Simulation summary

At the r2SCAN+rVV10 level, a Mg atom (bonded to 3 C, and to 3 Co of the surface) of intact adsorbed MgCp2 on pristine cobalt (0001) substrate (adsorbed at an areal density of 1.19/nm²) (remark: partly dissociated, with a bond stretched by over 18%; at best metastable, as a reacted form is lower) shows a shortest bond length Mg-C of 2.31 Å, a longest bond length Mg-C of 2.43 Å, a shortest bond length Mg-Co (to the surface) of 2.60 Å, a longest bond length Mg-Co (to the surface) of 2.79 Å and a height above the adsorbate-free surface's top heavy atom of 2.2 Å.